At the r2SCAN level, Nb impurity in MoSi2 [No. 139] (Δμ_i ≤ 0 and vacancy E_f ≥ 0 as the only bounds on the rich limits, no limits from other compounds) (remark: this method missed its lab check; may not be converged with the cell's size; this route is in doubt) shows a Mo-rich equilibrium activation enthalpy of diffusion via V_Mo, with its most stable site as the zero of energy of 10.34 eV and an equilibrium E_a for Mo-vacancy-assisted diffusion from the ground-state site, Si-rich of 8.93 eV.

According to RPBE on r2SCAN geometries, Si impurity in MoP [No. 187] (Δμ_i ≤ 0 and vacancy E_f ≥ 0 as the only bounds on the rich limits, no limits from other compounds) (remark: the same calculation in r2SCAN missed its lab check; this route is in doubt) has a Mo-rich equilibrium activation enthalpy of diffusion via V_Mo, with its most stable site as the zero of energy of 9.24 eV and an equilibrium E_a for Mo-vacancy-assisted diffusion from the ground-state site, P-rich of 5.48 eV.